Within PBEsol, a substitutional Ga impurity at the Al site in MoSi2-type Cr2Al (site fraction 1/9) (remark: doubtful: the average over energy may be far from the value at the Fermi level itself, and can even change the other way) is found to have an electronic DOS in a window of about ±0.4 eV centered on the Fermi energy of 0.777 states/eV per atom.

Within HSE06, a neutral Ag interstitial in Ca3Pd7Ag2 (No. 12) (36-site supercell) is found to have an electronic DOS in a window of about ±0.4 eV centered on the Fermi energy of 0.263 states/eV per atom.

Within r²SCAN, a substitutional Ni impurity at the Pt site (site 3 of 4) in HfPt9Zn2 (No. 123) (site fraction 1/18) is found to have an electronic DOS in a window of about ±0.4 eV centered on the Fermi energy of 0.691 states/eV per atom.

Within SCAN+rVV10, the neutral N interstitial in YPdAl5 (No. 123) (28-site supercell) is found to have an electronic DOS in a window of about ±0.4 eV centered on the Fermi energy of 0.279 states/eV per atom.

Sb6SeS5 (P1) was studied in r²SCAN+D3(BJ) (remark: doubtful), where its electronic DOS in a window of about ±0.4 eV centered on the Fermi energy equals 0.120 states/eV per atom.

A substitutional Si impurity at the C site (site 1 of 2) in Mo2C (dimolybdenum carbide) (No. 162) (site fraction 1/9) was studied in HSE06, where its electronic DOS in a window of about ±0.4 eV centered on the Fermi energy equals 0.444 states/eV per atom.

A neutral Mg vacancy in Mg3Y3Rh2Zn (No. 157) (27-site supercell) was studied in r²SCAN+rVV10, where its electronic DOS in a window of about ±0.4 eV centered on the Fermi energy equals 0.644 states/eV per atom.

Zr substituting for Nb in NbRu2Ni (P4/mmm) (1 in 8) was studied in v2-sregTM, where its electronic DOS in a window of about ±0.4 eV centered on the Fermi energy equals 0.836 states/eV per atom.

Pt substituting for Cu in Rh4CuZnGa2 (P4/mmm) (1 in 4) was studied in r²SCAN, where its electronic DOS in a window of about ±0.4 eV centered on the Fermi energy equals 0.584 states/eV per atom.

Within r²SCAN+D3(BJ)-ATM+SOC, a neutral V vacancy in HfTa4VC4 (R-3m) (40-atom cell) is found to have an electronic DOS in a window of about ±0.4 eV centered on the Fermi energy of 0.294 states/eV per atom.

Within vdW-DF-C09, a neutral Si vacancy (6-fold site) in Sc3Si5 (No. 157) (24-site supercell) is found to have an electronic DOS in a window of about ±0.4 eV centered on the Fermi energy of 0.376 states/eV per atom.

Hg substituting for Ag in MgSc4AgZn2 (R-3m) (25% Hg) was studied in r²SCAN, where its electronic DOS in a window of about ±0.4 eV centered on the Fermi energy equals 0.774 states/eV per atom.

Ag substituting for Au (5-fold site) in La2PdAu3Ge4 (P4mm) (1 in 12) was studied in r²SCAN, where its electronic DOS in a window of about ±0.4 eV centered on the Fermi energy equals 0.371 states/eV per atom.

Within r²SCAN+D3(BJ), NbTa7Mo (No. 44) is found to have an electronic DOS in a window of about ±0.4 eV centered on the Fermi energy of 1.142 states/eV per atom and a mixing energy relative to NbMo8 and NbTa8 in the I4/mmm structure of -41.38 meV/atom.

Within LDA, a substitutional Co impurity at the Cu site in NiCu2Sn4 (No. 166) (site fraction 1/8) is found to have an electronic DOS in a window of about ±0.4 eV centered on the Fermi energy of 0.440 states/eV per atom.

Pt6Al5In3Si (No. 146) was studied in LDA, where its electronic DOS in a window of about ±0.4 eV centered on the Fermi energy equals 0.201 states/eV per atom.